| Formula | System | Method | Remark | log10 of the forward rate coefficient in s⁻¹ per surface site at 200 °C, for unit coverages of the reactants | log10 of the forward rate coefficient in s⁻¹ per surface site at 300 °C, for unit coverages of the reactants | log10 of the forward rate coefficient in s⁻¹ per surface site at 400 °C, for unit coverages of the reactants | log10(k_rev/s⁻¹) at 300 °C, per site at unit coverages |
|---|---|---|---|---|---|---|---|
| surface reaction between adsorbed Ir(acac)2 and O yielding Ir(acac)* and CH3C(O)2CHC(CH3)O* at Ir(100) | acac: acetylacetonate | harmonic transition-state theory on r²SCAN+rVV10//rev-vdW-DF2 | the same calculation in rev-vdW-DF2 missed its lab check on barriers; the saddle is only one stage's, and another may be higher; the barrier may be too low, as DFT didn't follow the whole path; the barrier may be far too high, as the path may not begin at the reactant's lowest pose; DFT didn't follow the whole path; the saddle is mainly another motion than the bond's breaking | -1.7 | 0.8 | 2.5 | 1.8 |